Computed values

bixbyite indium oxide, carbon-for-oxygen substitution, charge +3, spin 1/2, about C1 symmetry, nucleus: In with 5 O at 2.09 to 2.14 Å, 3.64 Å from the atom with the most spin by r2SCAN on HSE06 geometries (remark: this charge is never the stable one) -> C$_Q$(¹¹⁵In) 212 MHz, Voronoi atomic spin population ρ 0.004 electrons
amorphous In-Ga-Zn oxide (In:Ga:Zn = 1:2:1), O atom (bonded to 1 In and 2 Ga; 3.62 Å from the defect) at an O vacancy holding one H (charge +1; as H on metal; the missing O was bonded to 1 In and 2 Ga; nearest metals Ga at 1.8 Å, Ga at 2.2 Å, In at 3.3 Å, In at 3.4 Å and Ga at 3.5 Å) by r2SCAN meta-GGA (remark: not checked against measurements; a learned potential made the glass; without the cell's charged background, about 0.2 eV higher per unit of positive charge; with the core hole its sign may differ) -> initial-state ΔBE(O 1s) vs. the O mean in the defect-free film -0.40 eV, initial-state O 1s core-level binding energy shift relative to the same atom in the defect-free structure -0.10 eV